DFT results

[r²SCAN] Na4LiAu3O4 (space group Pmn21): average volume per atom = 16.4 Å³ per atom
[HSEsol] Ra2SnBr3Cl3 (space group Pnma): average volume per atom = 31.1 Å³ per atom